Computed values

Q: What does MACE-MPA-0 (machine-learned potential) give for monoclinic gallium scandium aluminum nitride (Ga4ScAlN6) (Cm)?
A: The incompressibility is 156 GPa.